Computed values

## neutral Al atom interacting with a neutral Cl atom in vacuum, lowest state found, positive when the dipole vector (− to +) points toward Cl
scalar-relativistic r²SCAN results
μ(R = 1.5 Å): 2.01 D
μ(R = 1.6 Å): 1.65 D
μ(R = 1.8 Å): 0.69 D

## gaseous AlH2(EtCp)
ωB97X-D3(BJ) results
molecular dipole moment: 2.02 D

## neutral Al atom interacting with a neutral Au atom in vacuum, lowest state found, positive when the dipole vector (− to +) points toward Au
scalar-relativistic r²SCAN results
μ(R = 2 Å): -0.22 D

## gaseous Mo(MeCp)2, name: bis(methylcyclopentadienyl)molybdenum
ωB97M-V without VV10//ωB97X-D3(BJ) results
molecular dipole moment: 0.94 D

## gaseous SOF3, name: trifluorooxosulfur
ωB97M-V without VV10//ωB97X-D3(BJ) results
molecular dipole moment: 1.05 D

## neutral Sc atom interacting with a neutral Se atom in vacuum, lowest state found, positive when the dipole vector (− to +) points toward Se
scalar-relativistic r²SCAN results
μ(R = 0.6 Å): -2.45 D
μ(R = 0.7 Å): -3.59 D
μ(R = 0.8 Å): -3.10 D
μ(R = 0.9 Å): -2.59 D
μ(R = 1 Å): -0.03 D
μ(R = 1.1 Å): -0.77 D

## neutral He atom interacting with a neutral Cl atom in vacuum, lowest state found, positive when the dipole vector (− to +) points toward Cl
scalar-relativistic r²SCAN results
μ(R = 1.2 Å): -1.59 D
μ(R = 1.3 Å): -1.38 D
μ(R = 1.4 Å): -1.19 D
μ(R = 1.5 Å): -1.02 D
μ(R = 1.6 Å): -0.86 D
μ(R = 1.8 Å): -0.58 D

## neutral Rb atom interacting with a neutral Sr atom in vacuum, lowest state found, positive when the dipole vector (− to +) points toward Sr
scalar-relativistic r²SCAN results
μ(R = 3.5 Å): -1.71 D
μ(R = 3.75 Å): -2.15 D
μ(R = 4 Å): -2.39 D

## an isolated pair of neutral Sr and Re atoms, lowest electronic state found, positive if the Re end is positive
scalar-relativistic r²SCAN results
μ(R = 2.4 Å): -5.99 D
μ(R = 2.6 Å): -6.35 D

## gaseous W(CO)4(N2), name: tetracarbonyl(dinitrogen)tungsten
ωB97M-V without VV10//ωB97X-D3(BJ) results
molecular dipole moment: 3.95 D

## an isolated pair of neutral H and Ne atoms, lowest electronic state found, positive if the Ne end is positive
scalar-relativistic r²SCAN results
μ(R = 1.2 Å): 1.47 D
μ(R = 1.3 Å): 1.19 D
μ(R = 1.4 Å): 0.95 D
μ(R = 1.5 Å): 0.76 D
μ(R = 1.6 Å): 0.60 D
μ(R = 1.8 Å): 0.37 D

## gaseous Ru(C11H17)(C7H5F6) (C11H17 has SMILES CCc1c(C)c(C)[c-](C)c1C, C7H5F6 has SMILES C=C(C=C([CH2-])C(F)(F)F)C(F)(F)F), from the crystal with space group P21, 2 formula units per primitive cell
rev-vdW-DF2 results
molecular dipole moment: 4.57 D
average Ru–C bond length: 2.193 Å

## gaseous MoOCl
PBE0-D3(BJ) results
permanent dipole moment: 1.53 D
HOMO energy: -6.41 eV
computed HOMO/LUMO gap, ΔE(H-L): 3.37 eV
zero-point correction: 9.4 kJ mol⁻¹
standard molar entropy S°_m(298 K): 301 J/(mol K)

## neutral Li atom interacting with a neutral Sb atom in vacuum, lowest state found, positive when the dipole vector (− to +) points toward Sb
scalar-relativistic r²SCAN results
μ(R = 1.4 Å): -1.61 D
μ(R = 1.5 Å): -1.82 D
μ(R = 1.6 Å): -3.34 D
μ(R = 1.8 Å): -3.96 D
μ(R = 2 Å): -5.46 D
μ(R = 2.2 Å): -5.85 D

## gaseous RuH(cymene)(NH2), cymene: p-cymene
ωB97X-D3(BJ) results
molecular dipole moment: 2.94 D

## neutral Kr atom interacting with a neutral Bi atom in vacuum, lowest state found, positive when the dipole vector (− to +) points toward Bi
scalar-relativistic r²SCAN results
μ(R = 1.4 Å): -4.46 D
μ(R = 1.5 Å): -4.55 D
μ(R = 1.6 Å): -4.52 D
μ(R = 1.8 Å): -4.23 D
μ(R = 2 Å): -3.78 D
μ(R = 2.2 Å): -3.28 D

## gaseous SbF3, from the crystal with space group Ama2, 2 formula units per primitive cell
rev-vdW-DF2 results
remark: the crystal's bond lengths may be wrong, to judge by measurements
molecular dipole moment: 3.85 D
lowest vibrational frequency in the harmonic approximation: 184 1/cm
average Sb–F bond length: 1.916 Å

## gaseous CrO2(OH)2
PBE0-D3(BJ) results
dipole moment μ: 1.87 D
HOMO level: -9.55 eV
computed HOMO-LUMO separation: 5.88 eV
ZPE correction to the electronic energy: 92.1 kJ mol⁻¹
absolute entropy at 298 K (standard state): 320 J/(mol K)
harmonic IR peak position of the most intense band: 766 1/cm

## an isolated pair of neutral Ne and P atoms, lowest electronic state found, positive if the P end is positive
scalar-relativistic r²SCAN results
μ(R = 0.35 Å): 1.45 D
μ(R = 0.4 Å): 1.52 D
μ(R = 0.45 Å): 1.55 D
μ(R = 0.5 Å): 1.24 D
μ(R = 0.6 Å): -2.74 D
μ(R = 0.7 Å): -4.02 D

## gaseous CrOCl2
ωB97X-D3(BJ) results
molecular dipole moment: 0.71 D

## gaseous MoHF4
ωB97X-D3(BJ) results
molecular dipole moment: 0.42 D

## gaseous AuMe3(PMe3)
PBE0-D3(BJ) results
dipole moment μ: 5.49 D
HOMO level: -6.14 eV
computed HOMO-LUMO separation: 5.65 eV
ZPE correction to the electronic energy: 587.7 kJ mol⁻¹
absolute entropy at 298 K (standard state): 509 J/(mol K)
harmonic IR peak position of the most intense band: 974 1/cm

## gaseous Hthd, name: 2,2,6,6-tetramethyl-3,5-heptanedione (enol)
ωB97M-V without VV10//ωB97X-D3(BJ) results
molecular dipole moment: 2.82 D
rotationally averaged electronic polarisability in the static limit: 21.9 Å³

## gaseous Ti(OMe)4(NH2Me)
PBE0-D3(BJ) results
dipole moment μ: 0.44 D
HOMO level: -7.04 eV
computed HOMO-LUMO separation: 6.49 eV
ZPE correction to the electronic energy: 614.0 kJ mol⁻¹
absolute entropy at 298 K (standard state): 590 J/(mol K)
harmonic IR peak position of the most intense band: 1150 1/cm

## gaseous TaCl4(NC4H8), NC4H8: pyrrolidino
PBE0-D3(BJ) results
dipole moment μ: 5.03 D
HOMO level: -7.79 eV
computed HOMO-LUMO separation: 4.95 eV
ZPE correction to the electronic energy: 327.7 kJ mol⁻¹
absolute entropy at 298 K (standard state): 487 J/(mol K)
harmonic IR peak position of the most intense band: 354 1/cm

## gaseous Ti(C5Me5)2(OtBu), from the crystal with space group P21/c, 4 formula units per primitive cell
rev-vdW-DF2 results
molecular dipole moment: 0.48 D
average Ti–O bond length: 1.866 Å
average Ti–C bond length: 2.432 Å

## gaseous Lu(OH)2, name: dihydroxolutetium
ωB97M-V without VV10//ωB97X-D3(BJ) results
molecular dipole moment: 0.30 D

## gaseous Nb(CH3O)4(CH3)
ωB97X-D3(BJ) results
molecular dipole moment: 1.62 D

## neutral As atom interacting with a neutral Tl atom in vacuum, lowest state found, positive when the dipole vector (− to +) points toward Tl
scalar-relativistic r²SCAN results
μ(R = 1.4 Å): 1.36 D
μ(R = 1.5 Å): 1.63 D
μ(R = 1.6 Å): 1.89 D
μ(R = 1.8 Å): 2.36 D
μ(R = 2 Å): 2.80 D
μ(R = 2.2 Å): 1.78 D

## gaseous Co(C8H7F3NO2)2 (C8H7F3NO2 has SMILES Cc1nc(C=C([O-])C(F)(F)F)oc1C), from the crystal with space group P21/c, 4 formula units per primitive cell
rev-vdW-DF2 results
molecular dipole moment: 8.39 D
average Co–O bond length: 1.919 Å
average Co–N bond length: 1.945 Å

## gaseous Hf(CH2SiH2CH2SiH2OCH3)(CH3O)2Cp
ωB97X-D3(BJ) results
molecular dipole moment: 2.64 D

## gaseous Hf(C16H36N4P2)(Me)2 (C16H36N4P2 has SMILES CC(C)(C)[N-]P1N(C(C)(C)C)P([N-]C(C)(C)C)N1C(C)(C)C), from the crystal with space group P212121, 4 formula units per primitive cell, an ordered model of a disordered crystal
rev-vdW-DF2 results
molecular dipole moment: 1.43 D
average Hf–N bond length: 2.193 Å
average Hf–C bond length: 2.230 Å